Simulation summary

formula & space group & case & theory & remark & result \\
\hline
F-decorated V_N near the interface between Si$_{3}$N$_{4}$ and the polar GaN surfaces & - & interface 1, GaN (0001) (Ga face)/amorphous Si$_{3}$N$_{4}$, d = 5.1 Å into the Si$_{3}$N$_{4}$ & HISS & one site in one model; includes a wider rearrangement of the stack; not checked against measurements & energy gain on capture of a free F atom (positive if bound) without change of the charge state +1 1.61 eV; energy gain on capture of a free F atom (positive if bound) without change of the charge state 0 1.80 eV; F removal energy referenced to the free atom at E$_{F}$ = (E$_{c}$ + E$_{v}$)/2 of GaN (positive if bound) 3.91 eV; binding energy relative to an isolated F atom with the Fermi level at the conduction band minimum of GaN (positive = bound) 1.33 eV \\
VN & Fm$\bar{3}$m & (111)[11$\bar{2}$] shear loading, all other σ$_{ij}$ = 0 & RPBE & in r2SCAN the structure is unstable, or nearly so, even before it's strained & τ$_{true}$ at shear strain γ = 21% 24.9 GPa; τ$_{true}$ at shear strain γ = 24.5% 28.8 GPa; τ$_{true}$ at shear strain γ = 28% 32.3 GPa; τ$_{true}$ at shear strain γ = 31.5% 35.2 GPa; τ$_{true}$ at shear strain γ = 35% 37.6 GPa; τ$_{true}$ at shear strain γ = 38.5% 39.5 GPa \\
zinc-blende GaAs & F$\bar{4}$3m & Ga-on-As antisite paired with a missing As atom (GaAs–VAs), spin-polarized, total moment 1 μB at charge state -2 and 0 μB at charge state -3, not the lowest-energy structure but a metastable one at charge state -2 & DD-r2SCAN + one-dimensional multiphonon theory with HSE06 coupling & one charge is never the lowest (negative U); the same atoms are lower as another defect; such values missed their lab check badly, and real capture can be far faster & direct non-radiative multiphonon capture cross-section for electrons at 300 K, defect initially in charge state -2 3.5e-19 cm² \\
gaseous SnCl4(NCMe) & - & name: (acetonitrile)tetrachlorotin & binary-encounter-Bethe (BEB) theory on G0W0 levels//ωB97X-D3(BJ) & not checked against measurements & total electron impact ionisation cross-section at 12 eV 0.270 Å²; total electron impact ionisation cross-section at 15 eV 3.34 Å²; total electron impact ionisation cross-section at 20 eV 8.99 Å²; total electron impact ionisation cross-section at 30 eV 16.7 Å²; total electron impact ionisation cross-section at 50 eV 22.7 Å²; total electron impact ionisation cross-section at 70 eV 23.7 Å² \\
α-quartz SiO$_{2}$(0001) surface with a geminal silanol density of 9.7 nm⁻² & - & ordered monolayer of the silanetriol C7H10O3Si (O-H* + R-Si(OH)3 → O-Si(OH)2R* + H2O, R = benzyl), areal density 4.87 nm⁻², 2-molecule supercell & optB88-vdW on rev-vdW-DF2 geometries & this kind of calculation missed its lab check; such changes were mostly too negative; the silanes aren't cross-linked; includes a rearrangement of the surface & change in work function after coating, taken as the vacuum-level step with band bending neglected -0.39 eV \\
polar Pca2₁ phase of Hf$_{0.5}$Zr$_{0.5}$O$_{2}$ with 6.25 cat.% Sr and 6.25 cat.% W & - & stress-free, single Hf$_{14}$Zr$_{14}$Sr$_{2}$W$_{2}$O$_{64}$ special quasirandom structure, collective polarization reversal through the nonpolar tetragonal intermediate & r2SCAN meta-GGA & the same calculation in r2SCAN+rVV10 missed its lab check; real films switch at far lower fields & homogeneous-switching coercive field from the path's steepest slope, forward 4.8 MV/cm; E$_{c}$ (intrinsic, max. path slope, backward) 6.7 MV/cm \\
monolayer of WSe2 & - & one impact of a neutral 25 eV H atom, incident along the normal, aimed at a point 0.1 Å from the highest W atom, on a line that passes 1.84 Å from Se at the top and 1.87 Å from Se at the top, slab at 0 K, depths below the host's highest atom, negative above it & r2SCAN molecular dynamics & one trajectory, not a mean & projectile nearest-neighbour distance after 0.1 fs 3.15 Å; projectile nearest-neighbour distance after 1 fs 2.67 Å; projectile nearest-neighbour distance after 1.9 fs 2.25 Å; projectile nearest-neighbour distance after 2.9 fs 1.96 Å; projectile nearest-neighbour distance after 3.8 fs 1.71 Å; projectile nearest-neighbour distance after 4.7 fs 1.09 Å \\
a-InGaO (In:Ga = 2:1) & - & O atom (bonded to 3 In and 1 Ga; 3.40 Å from the defect) at interstitial H (charge +1; as a hydroxyl; nearest metals Ga at 2.4 Å, In at 2.6 Å, Ga at 2.9 Å, In at 2.9 Å and In at 3.1 Å) & r2SCAN meta-GGA & such values missed their lab check; a learned potential made the glass & ¹⁷O NMR quadrupolar coupling parameter C_Q -0.85 MHz; quadrupole asymmetry parameter η 0.22 \\
ordered Ga$_{0.75}$Al$_{0.25}$P & P$\bar{4}$3m & substitutional Sc on the Ga site (ScGa), chemically ordered alloy, elemental reservoirs (Δμ$_{i}$ = 0 for all species) & r2SCAN with HSE06 band edges & not checked against measurements & formation energy ΔE$_{f}$ with the Fermi level at the center of the bandgap -0.57 eV; favored charge state for the Fermi level at the gap center 0.00 e \\
monoclinic ZrO2 & P21/c & Ru on Zr's site, charge -3, spin 1/2, about C1 symmetry, nucleus: Ru with 4 O at 1.98 to 2.13 Å and 2 Zr at 2.68 to 2.79 Å, part of the defect and with the most spin & PBEsol on HSE06 geometries & not checked against measurements; this charge is never the stable one & ¹⁰¹Ru NQCC (eQV_zz/h) 98.3 MHz \\
rutile SnO$_{2}$ & - & substitutional Nb on the Sn site paired with substitutional Zn on the Sn site (NbSn–ZnSn), charge +1, spin 1, about C1 symmetry, nucleus: Sn with 6 O at 2.02 to 2.21 Å, 3.69 Å from the atom with the most spin & DD-PBE0 on HSE06 geometries & the isotropic part lacks core polarization & isotropic ¹¹⁹Sn hyperfine coupling constant A$_{iso}$ 59.3 MHz; ¹¹⁹Sn dipolar hyperfine coupling T (A∥ = a$_{iso}$ + 2T) 3.05 MHz \\
single quintuple layer of In$_{2}$Se$_{2}$Te in the α-In$_{2}$Se$_{3}$ type with Se-In-Se-In-Te atomic sheets from the bottom & - & the polar form is the one with its fourfold metal below, in a form with sixfold metals and the middle anion off-centre, on its own relaxed lattice & GGA-PBEsol & not checked against measurements; rough, as the gap is nearly or fully closed; the gap closes away from the polar form, so it's sensitive to the k-mesh & ΔE$_{tot}$ w.r.t. the polar polymorph 27.20 meV per 5-atom cell \\